Simulation summary

- beta-Si$_{3}$N$_{4}$, interstitial H atom (H$_{i}$), net spin 1 μB at charge 0 and 0 μB at charge -1, in a metastable form at charge 0: HSE06 + one-dimensional multiphonon theory (remark: one charge is never the lowest (negative U); from an extrapolated curve; near or past the s-wave limit, so it only shows fast capture; such values missed their lab check badly, and real capture can be far faster) hole capture cross section by direct multiphonon emission at room temperature for the defect in charge state -1 1.5e-13 cm², hole capture cross section by direct multiphonon emission at 150 K for the defect in charge state -1 2.7e-13 cm², hole capture cross section by direct multiphonon emission at 450 K for the defect in charge state -1 1.1e-13 cm², hole capture coefficient C$_{p}$ at room temperature by direct multiphonon capture, initial charge state -1 1.7e-06 cm³/s, E$_{a}$ of the hole-capture cross-section σ$_{p}$(T) around 300 K (initial charge state q = -1) -0.02 eV
- ZnGaInO$_{4}$ (P2/m), vanadium atom occupying a Ga lattice site, with its cations ordered, net spin 0 μB at charge +2 and 1 μB at charge +1: HISS + one-dimensional multiphonon theory with HSE06 coupling (remark: from an extrapolated curve; other routes probably dominate; such values missed their lab check badly, and real capture can be far faster) electron capture cross-section σ$_{n}$ at room temperature via direct multiphonon emission, defect charge q = +2 before capture 9.9e-21 cm²
- monoclinic HfO2 (P21/c), Tc on Hf's site, net spin 2 μB at charge +1 and 3 μB at charge 0: HISS + one-dimensional multiphonon theory with HSE06 coupling (remark: the host also self-traps holes; from an extrapolated curve; depends on where the coupling is taken; such values missed their lab check badly, and real capture can be far faster) hole capture cross section by direct multiphonon emission at room temperature for the defect in charge state 0 6.7e-17 cm²
- wurtzite GaN, Ga on the N site (GaN), net spin 0 μB at charge +4 and 1 μB at charge +3: r²SCAN + one-dimensional multiphonon theory with HSE06 coupling (remark: one charge is never the lowest (negative U); other routes probably dominate; the repulsion is overstated; depends on where the coupling is taken; such values missed their lab check badly, and real capture can be far faster) hole capture cross section by direct multiphonon emission at room temperature for the defect in charge state +3 1.3e-22 cm²
- 4H-SiC (P6$_{3}$mc), vacancy–Mg complex (VC–MgSi), on the hexagonal site of C and the quasi-cubic site of Si, net spin 1 μB at charge -1 and 0 μB at charge -2, in a metastable form at charge -1: HSE06 + one-dimensional multiphonon theory (remark: such values missed their lab check badly, and real capture can be far faster) electron capture cross-section σ$_{n}$ at room temperature via direct multiphonon emission, defect charge q = -1 before capture 2.6e-16 cm², electron capture cross-section σ$_{n}$ at 150 K via direct multiphonon emission, defect charge q = -1 before capture 8.5e-17 cm², electron capture cross-section σ$_{n}$ at 450 K via direct multiphonon emission, defect charge q = -1 before capture 4e-16 cm², C$_{n}$ (300 K, direct multiphonon capture, defect charge q = -1 before capture) 5.2e-09 cm³/s, activation energy of the electron capture cross-section near 300 K, charge state -1 0.03 eV
- diamond cubic Si (Fd-3m), interstitial Sc, net spin 1 μB at charge +2 and 2 μB at charge +1: HISS + one-dimensional multiphonon theory with HSE06 coupling (remark: the spin is unsure; from an extrapolated curve; other routes probably dominate; such values missed their lab check badly, and real capture can be far faster) electron capture cross-section σ$_{n}$ at room temperature via direct multiphonon emission, defect charge q = +2 before capture 3.6e-23 cm²